DFT results

Cd3STe2 (space group C2) by r2SCAN -> average Cd-site bond length (first coordination sphere) 2.735 Å